Compound & Symmetry & Case & Functional & Result \\
\hline
β-O7Si2Y2 & C2/m & Al_Si, Al doping level: 16.7% & PBEsol & unit-cell edge length a 6.807 Å; cell parameter along the b axis 9.077 Å; c lattice constant 4.805 Å; ⟨d⟩ from the doped site to its 4 NNs 1.761 Å; relative variation of the volume per atom 1.605 % \\
Al3Cu2Ni & P2/m & Li_Ni, on 1 of 4 sublattice sites & PBE & unit-cell edge length a 5.136 Å; cell parameter along the b axis 4.148 Å; c lattice constant 7.343 Å; ⟨d⟩ from the doped site to its 8 NNs 2.615 Å; relative variation of the volume per atom 1.416 % \\